DFT results

When the etch step *NbO + *F → NbOF(g) (the Nb is an adatom, and takes F from the terrace) on Nb(110) bearing 0.8 terrace F per nm² (A = 1.23 nm² per surface cell) is calculated with rev-vdW-DF2//r²SCAN+rVV10 (remark: not checked against measurements; its electronic state is in doubt), the ΔE$_{rxn}$ before desorption of the products is -0.28 eV.
When Ni adatom formation via Ni(CH$_{3}$CH(CH$_{3}$)NCHCHNC(CH$_{3}$)CH$_{3}$)* → Ni* + CH$_{3}$CH(CH$_{3}$)NCHCHNC(CH$_{3}$)CH$_{3}$* on the Al-terminated (10$\bar{1}$1) face of Ni$_{2}$Al$_{3}$ is calculated with rev-vdW-DF2 (remark: this method puts whole depositions too far uphill), the surface reaction energy ΔE, each adsorbate in its own cell is -0.47 eV.
We ran rev-vdW-DF2//r²SCAN+rVV10 on the etch step (*N)2(*NH)Si(OH) + H2O(g) + H2O(g) → (*N)2Si(OH)2···*NH2 + H2O(g) (H2O adding across the Si-N back bond (to *NH), with a second H2O as the proton's relay) on NH$_{2}$/NH-terminated a-Si$_{3}$N$_{4}$ (4.3 NH$_{2}$ nm⁻², 4.3 NH nm⁻²) (at the Si initially bonded to O (1.64 Å) and three N (1.71, 1.79 and 1.86 Å), 1.16 nm² cell) (remark: not checked against measurements; its edge-sharing tetrahedra may be unusually reactive; one patch of a glass that a learned potential made; one site of one small amorphous model; other bonds change too; the surface is metastable, as it has a lower form) and found that its ΔE (separated reactants → separated products) is -2.34 eV, its ΔE (separated reactants → adsorbed products) is -3.00 eV and its energy required to desorb the volatile reaction product is 0.66 eV.
We ran r²SCAN+rVV10//rev-vdW-DF2 on loss of the acetylacetonate ligand from Al(acac)(CH$_{3}$)$_{2}$* giving Al(CH$_{3}$)$_{2}$* + acac* on Rh(100) (acac: acetylacetonate) (remark: this method puts whole depositions too far uphill) and found that its surface reaction energy ΔE, each adsorbate in its own cell is 0.62 eV.
We ran optB88-vdW//rev-vdW-DF2 on SiH$_{3}$Cl* → SiH$_{2}$Cl* + H*, Co/Si-terminated CoSi(100), 2.6 acac nm⁻² precoverage (1.56 nm² cell, acac: acetylacetonate) (remark: not checked against measurements) and found that its surface reaction energy ΔE, each adsorbate in its own cell is -0.32 eV.
When the etch step (*O)3SiF + HF(g) + NH3(g) → (*O)2SiF2 + *OH + NH3(g) (HF breaking the Si-O back bond, with NH3 as the proton's relay) on amorphous SiO$_{2}$ with an OH coverage of 4.1 nm⁻² (starting geometry around one Si atom: Si-F bond of 1.59 Å, Si-O bonds of 1.60, 1.63 and 1.63 Å, in a cell of 1.45 nm²) is calculated with RPBE//r²SCAN+rVV10 (remark: not checked against measurements; one patch of a glass that a learned potential made; one site of one small amorphous model; the reference surface relaxed to a lower form; the surface is metastable, as it has a lower form), the ΔE$_{rxn}$ (separated reactants → separated products) is -0.51 eV, the energy of the separated products relative to the separated reactants, at the most favourable site found is -1.30 eV and the ΔE$_{rxn}$ (separated reactants → adsorbed products, before desorption) is -0.91 eV.
When H$_{2}$O* → OH* + H* on Ir(111) at a MeCp precoverage of 1.9 nm⁻² (lateral cell area: 1.61 nm²) is calculated with RPBE//rev-vdW-DF2 (remark: not checked against measurements), the surface reaction energy ΔE, each adsorbate in its own cell is 0.45 eV.
When the decomposition step of surface-bound cyclic C(CC)CCHCHCH to cyclic C(CC)CCCHCH plus adsorbed H on Al/Ru-terminated RuAl(110) is calculated with r²SCAN+rVV10//rev-vdW-DF2 (remark: not checked against measurements; the slab's lower magnetic state isn't used), the surface reaction energy ΔE, each adsorbate in its own cell is -0.08 eV.
When the reaction Si-O + NH3 → Si-NH2 + H-O of one molecule with one Si-O bond in amorphous SiO_x network with stoichiometry x = 1.5 (represented by Si$_{44}$O$_{66}$) (at a typical bond of length 1.62 Å, where the Si under attack has 3 O and 1 Si neighbors and the departing O has 2 Si, at 150° to the bond) is calculated with rev-vdW-DF2 on r²SCAN+rVV10 geometries (remark: the same calculation in r2SCAN+rVV10 missed its lab check on reaction energies; the glass is a bond-switching model; other bonds change too), the energy of the product minus that of the free molecule plus the empty glass is 0.99 eV.
We ran RPBE//r²SCAN+rVV10 on the reaction CH3* + H* → CH4(g) (recombinative desorption) at two neighbouring top atoms (N-CH3 and N-H) on H-passivated InN(000$\bar{1}$), except at the reaction site (H-covered to 0.75 monolayer, 1.30 nm² periodic surface cell) (remark: not checked against measurements) and found that its ΔE to the non-interacting products (reaction energy) is 3.09 eV.
When the reaction chd* → cyclo[CH2CHCHCHCHCH]* + H* on Pt(111) (chd: 1,3-cyclohexadiene) is calculated with RPBE//rev-vdW-DF2 (remark: not checked against measurements), the surface reaction energy ΔE, each adsorbate in its own cell is -0.14 eV.
When the ALD surface step Si$_{2}$H$_{6}$* + F* → SiH$_{3}$SiH$_{2}$* + HF* on Ru(0001) with 11.8 nm⁻² of preadsorbed F (lateral cell area: 1.02 nm²) is calculated with rev-vdW-DF2 (remark: not checked against measurements; it may split as it lands; an adsorbed state may be short-lived), the surface reaction energy ΔE, each adsorbate in its own cell is -1.14 eV.
When the reaction O-H* + Sn(OMe)4 → O-Sn(OMe)3* + MeOH (first ligand exchange) on hydroxylated rutile SnO$_{2}$(110) (4.7 terminal OH nm⁻², 4.7 bridging OH nm⁻²) (lateral cell area of 1.29 nm²) is calculated with RPBE//r²SCAN+rVV10 (remark: not checked against measurements; sensitive to the slab's thickness), the best-site reaction energy including product desorption, from separated reactants to separated products (best of the sites found) is -0.01 eV.
We ran RPBE//rev-vdW-DF2 on the dissociation of Mo(cyclo[CCHCHCHCHCH])(C$_{6}$H$_{6}$)* into Mo(C$_{6}$H$_{6}$)* and cyclo[CCHCHCHCHCH]* on the Si-terminated Mo$_{5}$Si$_{3}$(110) surface (remark: this method puts whole depositions too far uphill) and found that its surface reaction energy ΔE, each adsorbate in its own cell is -0.71 eV.
When the reaction O-H* + (O)2Zr(NEtMe)2* → (O)3Zr(NEtMe)* + HNEtMe (later ligand exchange; following O-H* + Zr(NEtMe)4 → O-Zr(NEtMe)3* + HNEtMe and then O-H* + O-Zr(NEtMe)3* → (O)2Zr(NEtMe)2* + HNEtMe; the grafted Zr is bonded to two O and one OH of the surface) on hydroxylated α-Al2O3(0001), with 15.3 bridging OH per nm² (1.37 nm² cell) is calculated with RPBE//r²SCAN+rVV10 (remark: not checked against measurements), the E(separated products) − E(initial state) is -0.97 eV, the reaction energy to the separated products, at the best site found is -1.05 eV, the ΔE$_{r}$ to the adsorbed state, before desorption is -0.66 eV and the energy change on desorption of the product molecule (adsorbed → gas) is -0.30 eV.
We ran HSE06-D3(BJ)//r²SCAN+rVV10 on the ligand transfer Cl* + Zn(C2H5)2 → C2H5* + ZnCl(C2H5), which hands C2H5 to a top Ga atom (originally bonded to 3 N and 2 Cl) on 3/4-ML Cl-covered GaN(0001) (ML = one Cl per top Ga) (A = 1.05 nm² per surface cell) (remark: not checked against measurements; other bonds change too; the polar slab has an unscreened field) and found that its ΔE$_{rxn}$ (separated reactants → separated products) is -0.41 eV and its energy of the desorbed gaseous product relative to its adsorbed state is 0.48 eV.